DFT results

DFT-HSE06 run on tetragonal IrSn₂ (P4₂/mnm, #136) finished: calculated VBM–CBM gap = 0.00 eV; vs experiment: IrSn2 (Fm-3m): band gap 0 eV (a metal, no gap)
DFT-r2SCAN run on tetragonal TaSiAs (P4/nmm, #129) finished: calculated VBM–CBM gap = 0.00 eV
mBEEF run on orthorhombic MgScPt (Cmcm, #63) finished: calculated VBM–CBM gap = 0.00 eV
DFT-HSE06 run on orthorhombic W₂Mo₂Al₃Pt (Cmm2, #35), lattice parameters set to W₂Mo₂Ir₃Pt values finished: calculated VBM–CBM gap = 0.00 eV
DFT-HSE06 run on orthorhombic MnFe₃Ni₂Ge₂ (Fmmm, #69) finished: calculated VBM–CBM gap = 0.00 eV
r2SCAN+D3(BJ) run on ZrMoS4 (Pm), +1.5% biaxial strain in the (001) plane finished: calculated VBM–CBM gap = 0.00 eV
AM05 run on monoclinic Sc₆Sn₂SiTe₃ (C2/m, #12), P = 1.5 GPa finished: calculated VBM–CBM gap = 0.00 eV
M05 run on rhombohedral LiGeP (R3m, #160) finished: calculated VBM–CBM gap = 1.63 eV
DFT-HSE06 run on Sr4MgCdP2As2 (Pm) finished: calculated VBM–CBM gap = 1.60 eV
HISS run on orthorhombic ScInZr₂C₄ (Cmmm, #65) finished: calculated VBM–CBM gap = 0.00 eV
DFT-HSE06 run on tetragonal FrTl₂TaO₄ (I4̄2m, #121) finished: calculated VBM–CBM gap = 2.02 eV
DFT-HSE06 run on tetragonal HfNbRh₆ (P4/mmm, #123) finished: calculated VBM–CBM gap = 0.00 eV